Computed values

methylated amorphous SiO2 with 2.8 Si-CH3/nm² and 1.4 OH/nm² (model of SiOCH), (ethylcyclopentadienyl)(pyrrolyl)ruthenium adsorbed on a full inhibitor layer of bis(dimethylamino)dimethylsilane (bound by SiMe2(NMe2)2 + H* → SiC4H12N* + C2H7N; 0.7 per nm²), supercell area of 1.45 nm²; optB88-vdW//r²SCAN+rVV10 (remark: not checked against measurements; one patch of a glass that a learned potential made; the slab may have a lower form); adsorption energy of the intact molecule, negative when bound: -0.93 eV
bare WC(0001), ending in W, reaction MoCl5 → MoCl4* + Cl* at a full inhibitor layer of aniline (bound by aniline → C6H6N* + ½ H2; 3.4 per nm²), 0.88 nm² cell, gas at 10 Pa; transition-state theory on rev-vdW-DF2//r²SCAN+rVV10 (remark: not checked against measurements; each molecule is taken to wait as the bound ion; from a constrained structure, not a true saddle; the adsorbed precursor is ionized, so this holds only at about one per cell; the top may be a constrained point on the way into the layer; with estimated vibrations); Arrhenius activation energy for reaction from the adsorbed state (400 °C): 0.88 eV; log10 of the rate constant from the adsorbed state in s⁻¹ at 400 °C: 4.4
tantalum at the coincidence-lattice interface of iridium (111) with the titanium-terminated (111) face of TiN, one solute atom per 1.02 nm², with TiN strained 0.8% and 0.8% to fit a 16:13 surface-cell match at 13.9° rotation; RPBE (remark: the same calculation in r2SCAN missed its lab check; an idealized interface, with no sites tried inside the TiN; the conductor would break within itself first); free-surface minus interface segregation energy per solute atom (Rice-Wang, negative = embrittling), with the solute on the Ir fracture surface: -0.42 eV
bare Mo(110) surface, reaction WCl4* → WCl3* + Cl* (further dissociation; following WCl5 → WCl4* + Cl*; the grafted W is bonded to four Mo of the surface), surface supercell of 1.12 nm²; r²SCAN+rVV10 (remark: not checked against measurements; other bonds change too); Δ_rE: -0.44 eV
amorphous Si3N4 with 4.3 NH2 and 4.3 NH per nm², reaction N-H* + Ru(EtCp)2 → N-Ru(EtCp)* + EtCpH (Ru(EtCp)2 = bis(ethylcyclopentadienyl)ruthenium) at a full inhibitor layer of butylamine (bound by BuNH2 → C4H11N*; 1.7 per nm²), 1.16 nm² cell, gas at 10 Pa; transition-state theory on r²SCAN+rVV10 (remark: not checked against measurements; an unconfirmed saddle; its edge-sharing tetrahedra may be unusually reactive; one patch of a glass that a learned potential made; the slab has a lower form; with estimated vibrations); log10 of net reaction events per site per second at 150 °C, disregarding competing reactions: -19.2; log10 of net reaction events per site per second at 250 °C, disregarding competing reactions: -15.7; log10 of net reaction events per site per second at 350 °C, disregarding competing reactions: -13.4
SiGe (F-43m) with Sn replacing 0.926% of the Ge atoms (2.2×10²⁰ cm⁻³), ordered alloy phase, periodic dopants in the neutral charge state, undoped r2SCAN lattice vectors, spin-orbit effects omitted; DFT-r2SCAN (remark: the same calculation in HSE06 missed its lab check); calculated doping-induced band gap change between the host-like band edges: -0.006 eV
AlN (aluminum nitride), C_i defect, charge +1, spin 1/2, about Cs symmetry, nucleus: Al with 3 N at 1.85 to 1.86 Å and 1 C at 1.95 Å, 2.72 Å from the atom with the most spin, mean of 2 alike; DD-PBE0 on HSE06 geometries; ²⁷Al quadrupolar coupling constant: 9.98 MHz; net unpaired spin inside the atomic Voronoi polyhedron: 0.064 electrons
the reactant complex of the gas-phase oxidative addition Ru(tmm)(CO)2 + NH3 → RuH(NH2)(tmm)(CO)2, singlet; tmm: trimethylenemethane; ωB97X-D3(BJ); entropy difference ΔS vs. free reactants (298 K, 1 bar): -146.4 J/(mol K); net charge of the first reactant fragment from Hirshfeld population analysis: -0.23 e
free pair of neutral arsenic and hafnium atoms, lowest state identified, spin-unrestricted SCF; scalar-relativistic Hartree-Fock (remark: unlike r2SCAN's); net number of unpaired electrons at 1.3 Å: 3; net number of unpaired electrons at 1.4 Å: 3; net number of unpaired electrons at 1.5 Å: 3
gas-phase ligand exchange Cu(Me-amd) + Al(CH3)3 → Cu(CH3) + Al(Me-amd)(CH3)2, Me-amd: N,N'-dimethylacetamidinate; transition-state theory with Eckart tunneling on PBE0-D3(BJ)//ωB97X-D3(BJ) (remark: not checked against measurements; in ωB97M-V at 300 °C it's limited by collisions, so only an upper bound; overstated, as the saddle lies below the reactants); log10 rate constant (cm3 molecule-1 s-1, 100 °C, high-P limit): -9.5; log10 rate constant (cm3 molecule-1 s-1, 200 °C, high-P limit): -9.4; log10 rate constant (cm3 molecule-1 s-1, 300 °C, high-P limit): -9.4; log10 rate constant (cm3 molecule-1 s-1, 400 °C, high-P limit): -9.4
amorphous In-Ga-O with In:Ga = 1:5, O atom (bonded to 3 Ga; 3.79 Å from the defect) at interstitial H (charge +1; as a hydroxyl; nearest metals Ga at 2.4 Å, Ga at 2.5 Å, In at 2.5 Å, Ga at 2.8 Å and Ga at 2.9 Å); DFT-r2SCAN (remark: such values missed their lab check; a learned potential made the glass); oxygen-17 quadrupolar coupling C_Q: 6.12 MHz; electric field gradient asymmetry parameter: 0.06
InGaZnO4 in the amorphous state, H atom (neighbours Zn at 1.71 Å (which has 4 O), Zn at 1.80 Å (4 O); nearest O at 2.58 and 2.69 Å) at an O vacancy holding two H (charge 0; as two H on metals; the missing O was bonded to 2 In, 1 Ga and 1 Zn; nearest metals Ga at 2.1 Å, In at 2.2 Å, Zn at 2.3 Å, In at 2.5 Å and Zn at 3.2 Å); HSE06 on r²SCAN geometries (remark: such values missed their lab check, which had only other elements; a learned potential made the glass; the sign means little, as η is near 1); C_Q(²H): -0.033 MHz; electric field gradient asymmetry parameter: 0.97
the reaction CH2C(CH)N* → CH2C(C)N* + H* on Si-terminated hexagonal MoSi2(10-11); rev-vdW-DF2 (remark: not checked against measurements); ΔE_rxn (species adsorbed separately): 0.29 eV
gas-phase dissociative ionization e⁻ + Rh(C5Me5)(cod) → Rh(cod) + C5Me5⁺ + 2 e⁻, cod: 1,5-cyclooctadiene; B2GP-PLYP-D3(BJ)//ωB97X-D3(BJ) (remark: not checked against measurements); reaction threshold energy from thermochemistry at 0 K: 11.17 eV
polar o-HfO2 with 3.12% of the cations replaced by Mg and 1.56% of the O sites left vacant as compensation, biaxially strained (-3%) (111) film, single Hf31MgO63 SQS, coherent polarization reversal, O-crossing path through Pbcm (cation planes traversed); DFT (LDA) (remark: the same calculation in r2SCAN+rVV10 missed its lab check; real films switch at far lower fields); intrinsic coercive field from the maximum slope of the switching path, forward: 16.6 MV/cm; E_c (intrinsic, max. path slope, backward): 17.0 MV/cm
amorphous Ga-Zn-O with Ga:Zn = 1:5, Zn atom (neighbours O at 1.84, 1.85 and 1.93 Å; nearest metal Zn at 2.78 Å; 4.46 Å from the defect) at an O vacancy (charge +1; the missing O was bonded to 5 Zn; nearest metals Zn at 2.2 Å, Zn at 2.2 Å, Zn at 2.3 Å, Zn at 2.4 Å and Zn at 2.7 Å); DFT-r2SCAN (remark: not checked against measurements; a learned potential made the glass; it may ionize in a larger cell; the isotropic part lacks core polarization; this form is never the stable one in HSE06); a_iso(⁶⁷Zn): 13.9 MHz; smallest-magnitude ⁶⁷Zn A-tensor principal component: 12.7 MHz; ⁶⁷Zn hyperfine coupling A_yy (intermediate-magnitude principal value): 13.8 MHz; largest-magnitude ⁶⁷Zn A-tensor principal component: 15.1 MHz